Computed values

At the scalar-relativistic r2SCAN level, the Be–Tl pair (neutral atoms, isolated) (beryllium projectile, thallium target at rest, energies in the laboratory system, classical scattering by the repulsive branch of the lowest state identified) (remark: not checked against measurements) shows a nuclear stopping cross-section Sn(E) at E = 104 eV of 22.6 eV Å², a nuclear stopping cross-section Sn(E) at E = 313 eV of 38.0 eV Å², a nuclear stopping cross-section Sn(E) at E = 1044 eV of 57.8 eV Å² and a nuclear stopping cross-section Sn(E) at E = 3132 eV of 75.9 eV Å².